Relaxed structures from a DFT study of the gas-phase ligand exchange AlF3 + BBr3 → AlBrF2 + BBr2F

They can include metastable forms and fragments. Learned potentials proposed many of the starting structures.

The products' complex (1 Al, 1 B, 3 Br and 3 F atoms, singlet), relaxed in ωB97X-D3(BJ):
8
pbc="F F F"
Al -0.383 -0.848 1.025
F 0.826 -1.205 2.074
F -0.068 0.886 0.44
F -0.573 1.398 -1.753
Br -2.518 -1.068 1.583
B 0.36 0.875 -0.98
Br 0.149 -1.384 -1.195
Br 2.207 1.346 -1.194

An intermediate (1 Al, 1 B, 3 Br and 3 F atoms, singlet), relaxed in ωB97X-D3(BJ):
8
pbc="F F F"
Al 0.661 0.318 -1.252
F 0.04 1.525 -2.167
F 1.688 -0.799 -1.869
F -0.713 -0.548 -0.405
Br 1.184 0.97 0.945
B -0.612 -0.303 1.074
Br -0.16 -1.928 1.993
Br -2.088 0.764 1.683

The reactants' complex (1 Al, 1 B, 3 Br and 3 F atoms, singlet), relaxed in ωB97X-D3(BJ):
8
pbc="F F F"
Al 0.514 0.398 -1.581
F 2.085 0.487 -2.085
F -0.378 -0.911 -2.044
F -0.278 1.809 -1.254
Br -2.125 -0.185 0.817
B -0.531 -0.444 1.748
Br 1.164 -0.298 0.819
Br -0.452 -0.856 3.58
